Computed values

At the HSE06 level, monoclinic MnHfSe4 in C2/m, monoclinic (remark: doubtful: it includes the strain energy of another functional's geometry) shows a heat of formation of -0.97 eV per atom.